Calculated properties

Within r2SCAN, C at the Zr position (C_{Zr}) in baddeleyite (ZrO₂) (remark: this charge state isn't settled) is found to have a shortest C–O separation, defect charge +4 of 1.27 angstrom, a displacement of C from the lattice site in charge state +4 of 1.23 angstrom, a shortest C–O separation, defect charge +1 of 1.28 angstrom and a displacement of C from the lattice site in charge state +1 of 1.31 angstrom.
C at the O position (C_{O}) in hexagonal La₂O₃ (space group P3̄m1, No. 164) (on the 1a site with 6 La + 6 O neighbours at a mean 2.94 Å) was studied in r2SCAN, where its shortest C–O separation, defect charge +6 equals 1.29 angstrom, its displacement of C from the lattice site in charge state +6 equals 0.78 angstrom, its shortest C–O separation, defect charge +4 equals 1.31 angstrom, its displacement of C from the lattice site in charge state +4 equals 0.39 angstrom, its shortest C–O separation, defect charge +2 equals 1.32 angstrom and its displacement of C from the lattice site in charge state +2 equals 0.05 angstrom.
Within HSE06, C at the Sc position (C_{Sc}) in C-type Sc₂O₃ (on the 24d site with 6 O neighbours at a mean 2.12 Å) is found to have a shortest C–O separation, defect charge +1 of 1.28 angstrom, a displacement of C from the lattice site in charge state +1 of 1.06 angstrom, a shortest C–O separation, defect charge -1 of 1.29 angstrom and a displacement of C from the lattice site in charge state -1 of 1.58 angstrom.
A C interstitial (Cᵢ) in tetragonal TiBaO₃ (space group P4mm, No. 99) was studied in HSE06 (remark: the perfect host is probably unstable at 0 K; this charge state isn't settled), where its shortest C–O separation, defect charge +4 equals 1.28 angstrom, its shortest C–O separation, defect charge +2 equals 1.37 angstrom, its shortest C–O separation, defect charge -1 equals 1.31 angstrom and its shortest C–O separation, defect charge -2 equals 1.34 angstrom.